DFT results

Formula; System; Method; Remark; Result
C–O cleavage step CO(a) → C(a) + O(a) on the Ru(10-15) facet precovered by CO at a surface density of 8.9 per nm²; 1.35 nm² cell; rev-vdW-DF2; "not checked against measurements; the layer rearranges into a higher form than its reference, and a lower one may exist; the search may have missed a lower arrangement of the layer"; ΔE_rxn (species adsorbed separately) 0.20 eV
Cl substituting for Al at the coincidence interface of NiAl(110) with Ru(0001); one solute atom per 0.93 nm², matched at 8:15 surface cells, rotated by 30°, Ru strained by -0.2% and -2.2%; DFT (PBEsol); "not checked against measurements; an idealized interface, with no sites tried inside the Ru"; energy change on moving the solute from a substitutional site in bulk NiAl to the most stable segregation site -0.65 eV
a-InGaZnO (In:Ga:Zn = 2:1:2); "O atom (bonded to 2 In, 1 Ga and 1 Zn; 2.90 Å from the defect) (the lower in coupling of 2 such) at an O vacancy holding one H (charge +1; as H on metal; the missing O was bonded to 2 In and 2 Zn; nearest metals Zn at 1.8 Å, Zn at 1.9 Å, In at 2.2 Å, In at 2.6 Å and Ga at 3.4 Å)"; HSE06 on r2SCAN geometries; "such values missed their lab check; a learned potential made the glass; the sign means little, as η is near 1"; ¹⁷O QCC (C_Q) -3.18 MHz
SiCl4 adsorbed on α-cristobalite SiO2(101) with 4.9 Cl per nm²; coverage 0.61 per nm², intact; ωB97M-V//r2SCAN+rVV10; not checked against measurements; adsorption energy (negative if bound) -0.39 eV